Calculated properties

Crystal	Space group	System	Functional	Result	observed
TaYO$_{4}$	P2$_{1}$, No. 4	(001)-plane biaxial strain: +2%	DFT (PBEsol)	a-axis lattice constant 5.237 Å; b-axis lattice constant 5.284 Å; c 5.255 Å; mass density 7.710 g/cm3; mean nearest-neighbour (NN) spacing 2.042 Å; distance from tantalum to the closest atom in its first coordination shell 1.961 Å	unstrained TaYO4 (phase not stated): density = 7.5 g/cm³ (Nb-activated phosphor)
K2NaAsCl6	Fm-3m	at 2 GPa	DFT (r2SCAN)	a-axis lattice constant 10.06 Å; mass density 2.537 g/cm3; mean nearest-neighbour (NN) spacing 2.683 Å; distance from arsenic to the closest atom in its first coordination shell 2.448 Å; largest As–ligand distance in the first coordination shell 2.448 Å; relative volume change -6.680 %	-
SnSi$_{2}$O$_{6}$	C2, No. 5	(001)-plane biaxial strain: -1.5%	DFT (PBEsol)	a-axis lattice constant 9.062 Å; b-axis lattice constant 4.796 Å; c 5.721 Å; mass density 3.619 g/cm3; mean nearest-neighbour (NN) spacing 1.662 Å; distance from silicon to the closest atom in its first coordination shell 1.623 Å	-
MnMgTe$_{2}$	P$\bar{4}$m2, No. 115	-	DFT (PBE)	a-axis lattice constant 4.519 Å; c 6.395 Å; mass density 4.253 g/cm3; mean nearest-neighbour (NN) spacing 2.747 Å; distance from tellurium to the closest atom in its first coordination shell 2.725 Å; largest Te–ligand distance in the first coordination shell 2.812 Å	-